{"compound": "monoclinic cobalt digermanide", "space_group": "C2/m, #12", "method": "DFT-LDA", "remark": "doubtful: it includes the strain energy of another functional's geometry", "heat of formation [eV/atom]": -0.1}
{"compound": "Y6PdBi2", "space_group": "P-62m", "method": "GGA-PBEsol", "heat of formation [eV/atom]": -0.7}
{"compound": "SrNiAgGe", "space_group": "P4/nmm", "method": "DFT-LDA", "remark": "doubtful: it includes the strain energy of another functional's geometry", "heat of formation [eV/atom]": -0.3}
{"compound": "tetragonal Ta2Pt", "space_group": "I4/mcm, #140", "method": "r²SCAN", "heat of formation [eV/atom]": -0.5}
{"compound": "Pd5Cu5B2", "space_group": "F-43m", "method": "r²SCAN", "heat of formation [eV/atom]": -0.2}
{"compound": "tetragonal Hg2SnGeP4", "space_group": "I-4, #82", "method": "BEEF-vdW", "heat of formation [eV/atom]": 0.1}
{"compound": "orthorhombic SrAgAl2Si", "space_group": "Imm2, #44", "method": "PET-MAD-S 1.6 (machine-learned potential)", "heat of formation [eV/atom]": -0.3}
{"compound": "tetragonal Ba5AuAg4", "space_group": "P4/mmm, #123", "method": "r2SCAN+rVV10", "heat of formation [eV/atom]": -0.3}
{"compound": "orthorhombic SnGePt2O8", "space_group": "Immm, #71", "method": "r²SCAN", "heat of formation [eV/atom]": -1.2}
{"compound": "hexagonal ScCo6Ge4Si2", "space_group": "P6/mmm, #191", "method": "PET-OMat-S (machine-learned potential)", "heat of formation [eV/atom]": -0.4}
{"compound": "Ti3MnPd4", "space_group": "P4/mmm", "method": "GGA-PBEsol", "heat of formation [eV/atom]": -0.5}
{"compound": "rhombohedral CoPt3Cu3", "space_group": "R3m, #160", "method": "r²SCAN", "heat of formation [eV/atom]": 0.0}
{"compound": "orthorhombic MgCdGa7", "space_group": "Imm2, #44", "method": "WC", "remark": "doubtful: it includes the strain energy of another functional's geometry", "heat of formation [eV/atom]": 0.0}
{"compound": "V3CrPt12", "space_group": "Im-3m", "method": "SCAN+rVV10", "remark": "doubtful: it includes the strain energy of another functional's geometry", "heat of formation [eV/atom]": -0.6}
{"compound": "trigonal FeCo8Ni3", "space_group": "P-31m, #162", "method": "PET-OMat-S (machine-learned potential)", "heat of formation [eV/atom]": 0.0}
{"compound": "orthorhombic FeCoPt2O6", "space_group": "Cmmm, #65", "method": "GGA-PBEsol", "heat of formation [eV/atom]": -0.8}